Simulation summary

Ag2ZnGeS4 [Pmn21] was studied in r2SCAN+SOC (remark: doubtful: it includes the strain energy of another functional's geometry), where its energy of formation equals -0.49 eV per atom. Experimentally, Ag2ZnGeS4 (phase not stated) has a formation enthalpy of -448.9 kJ/mol, or -0.5816 eV/atom (298.15 K, from equilibrium with GeS, Ge and ZnS, extrapolated from about 500 K, EMF of galvanic cells).

The neutral point defect V_Ir (next to 8 Al, 2 Co and 4 Ir) in Ir-Rh-Co-Al compound IrRhCoAl3 [Pmm2, No. 25] (48-atom simulation cell, with respect to the elemental phases) was studied in PET-OMat-S (machine-learned potential), where its defect formation energy equals 1.66 eV.

Zr6FeAl2 [P-62m] was studied in HSE, where its density of states within about 0.4 eV of the Fermi level equals 0.800 states/eV per atom.

Within HSE, the (10-11) surface plane of In-Au-Sn compound In2Au2Sn [P-3m1, No. 164] (10.1-Å-thick slab) is found to have a density of states within about 0.2 eV of the Fermi level of 0.353 states/eV per atom.

Within r²SCAN, the point defect Pb_In in In2GeSiO7 [Cm, No. 8] (1-in-6 replacement) is found to have a substitution energy of 2.48 eV.

Within GGA-PBEsol, the neutral point defect Ta_Hf in Hf-Ta-Au compound Hf2TaAu [P4/mmm, No. 123] (32-atom simulation cell, with respect to the elemental phases) (remark: doubtful: it relaxed to a cell whose proportions differ from the given one's by over 8%) is found to have a defect formation energy of 0.43 eV.

the Hf-Ta-Ir compound HfTa5Ir10 [P2/m, No. 10] was studied in SevenNet-0 (machine-learned potential), where its transverse speed of sound in a polycrystal equals 1.160 km/s and its elastic Debye temperature equals 156.7 K.

Within GAM, the (11-20) surface of Cs4KH5 [R-3m] (6.5 Å film) is found to have an electron affinity of 1.26 eV.

Within HSE, the neutral point defect Cr_Tl in thallium chromium fluoride TlCrF6 [R-3, No. 148] (32-site supercell) is found to have a calculated widest gap near the Fermi level of 3.736 eV, a calculated gap between filled and empty levels of 3.736 eV, a net spin moment of the cell of 15 μB and a largest spin moment on one atom of 2.871 μB.

Within r²SCAN, a (001) surface slab of Nb-Rh-Pt compound NbRhPt3 (~8 Å thick ({110} of the parent tetragonal lattice)) is found to have a density of states within about 0.2 eV of the Fermi level of 0.760 states/eV per atom.

Within GFN1-xTB (tight binding), SnGe4Si7 [Cm, No. 8] is found to have a volume of 23.5 Å³ per atom.

The neutral point defect Zn_Hf in Hf-Cu-Zn compound Hf2CuZn6 [P-3m1, No. 164] (27-site supercell) was studied in r2SCAN-L, where its density of states within about 0.4 eV of the Fermi level equals 0.524 states/eV per atom.